Calculated properties

We ran r²SCAN+rVV10 on Zr3NbTe8 [R-3m] and found that its layer thickness between outermost nuclei is 3.64 Å, its layer strain when freed is 0.2 %, its layer spacing in the crystal is 7.02 Å and its shortest contact between layers is 4.05 Å.